According to r²SCAN, triclinic SrRhF6 [No. 2] (remark: without LO-TO splitting) has a highest-frequency Γ mode without LO–TO splitting of 608 cm⁻¹.

According to PBEsol+U, tetragonal EuMnSbF [No. 129] (remark: without LO-TO splitting) has a highest-frequency Γ mode without LO–TO splitting of 250 cm⁻¹.

At the r²SCAN level, K2PbP4O12 [I-4] (remark: without LO-TO splitting) shows a highest-frequency Γ mode without LO–TO splitting of 1244 cm⁻¹.

At the r²SCAN level, SrAl2(PO4)2F2 [P212121] (remark: without LO-TO splitting) shows a highest-frequency Γ mode without LO–TO splitting of 1163 cm⁻¹.

At the r²SCAN level, monoclinic Ga2TiO5 [No. 4] (remark: without LO-TO splitting) shows a highest-frequency Γ mode without LO–TO splitting of 843 cm⁻¹.

According to r2SCAN+rVV10, CuMnInSe3 [Cm] (remark: without LO-TO splitting) has a highest-frequency Γ mode without LO–TO splitting of 235 cm⁻¹.

According to r²SCAN, Ag2Cu3F8 [C2/m] (remark: without LO-TO splitting) has a highest-frequency Γ mode without LO–TO splitting of 488 cm⁻¹.

At the r2SCAN+rVV10 level, tetragonal Ga2TeS2 [No. 109] (remark: without LO-TO splitting) shows a highest-frequency Γ mode without LO–TO splitting of 392 cm⁻¹.